Simulation summary

1. NbMnCoPt [Pmmm]: DFT-PBEsol average volume per atom 13 Å³ per atom
2. H4Pb2CuO4Br2 [P4mm]: DFT (r2SCAN) power reflection coefficient at 589 nm 13.31 %, refractive index at a wavelength of 589 nm 2.149, k at 589 nm 0.006, refractive index at a wavelength of 193 nm 2.132, k at 193 nm 1.313
3. intermetallic AgAu5Cu [Imm2]: HISS computed bandgap 0.0 eV
4. SnSi5 [C222]: MACE-MPA-0 (machine-learned potential) enthalpy of formation 0.1 eV atom⁻¹
5. ordered Pb2SnS1.5Te1.5 [P3m1]: TASK (remark: doubtful) electron effective mass m* 0.18 m0
6. FeCoNi3 [R3m], at 8 GPa: DFT (r2SCAN) relative volume change -3.470 %
7. intermetallic VRu3 [Pm-3m]: PBEsol+SOC near-Fermi-level density of states (DOS, window half-width ≈ 0.2 eV) 1.187 states/eV per atom
8. manganese phosphide (Mn4P3) [C2/m]: DFT (r2SCAN) magnetic moment per atom 1.6 μB/atom
9. CdGeI4 [C2/m]: DFT (LDA) (remark: doubtful: it includes the strain energy of another functional's geometry) enthalpy of formation -0.8 eV atom⁻¹
10. intermetallic Ni5Cu [P-6m2], -1.5% biaxial strain in the (0001) plane: PBEsol+DMFT computed bandgap 0.0 eV
11. indium gallium aluminum arsenide (InGa4Al2As7) [R3m]: MACE-MPA-0 (machine-learned potential) lowest optical phonon frequency at Γ (imaginary shown as negative) 29.72 cm-1
12. intermetallic CaGa2 [P6/mmm]: MGGAC near-Fermi-level density of states (DOS, window half-width ≈ 0.2 eV) 0.371 states/eV per atom, average v_F 7.418 10⁵ m/s
13. Sr2Cu2MgO2Se2 [I4/mmm], at 4 GPa: hybrid DFT (HSE06) relative volume change -4.760 %
14. galena (PbS) [Fm-3m], +0.5% biaxial strain in the (110) plane: DFT (r2SCAN) strain-induced change in total energy 0.401 meV atom⁻¹, average of the two in-plane principal stresses (tension taken as positive) 0.527 GPa
15. tungsten vanadium chromium nitride (W3VCrN5) [R3m], at 4.5 GPa: DFT-PBEsol (remark: not the ground state) average volume per atom 9 Å³ per atom
16. MoSi2-type Cr2Al, at 4 GPa: HSEsol average volume per atom 12 Å³ per atom
17. NaHSe (sodium hydroselenide) [P21/m]: hybrid DFT (HSE06) electron effective mass m* 0.28 m0
18. CrGeAl2 [I4/mmm]: BEEF-vdW near-Fermi-level density of states (DOS, window half-width ≈ 0.4 eV) 0.524 states/eV per atom, largest atomic spin magnetic moment 2.284 μB
19. AlSe (aluminium monoselenide) [P63mc], on the lattice of GaSe: rVV10 elastic stiffness coefficient c33 46.50 GPa, elastic stiffness coefficient c44 10.64 GPa, polycrystalline Poisson's ratio ν (Hill average) 0.264
20. GaAsAl4N2P4 [Cm]: hybrid DFT (HSE06) enthalpy of formation -0.5 eV atom⁻¹
21. C12H8N2O4 [P-1], at 2 GPa: HSEsol computed min. direct gap 3.457 eV, directional harmonic mean hole mass ⟨1/m_h*⟩⁻¹ 4.169 m0
22. Ru2VO6 [P42/mnm], on the lattice of Ta2VO6: DFT (r2SCAN) computed bandgap 0.0 eV
23. chromium nickel phosphide (Cr3NiP4) [Cc]: DFT (r2SCAN) magnetic moment per atom 0.5 μB/atom
24. copper tin phosphide (Cu2SnP2) [P-3m1]: DFT (r2SCAN) enthalpy of formation 0.0 eV atom⁻¹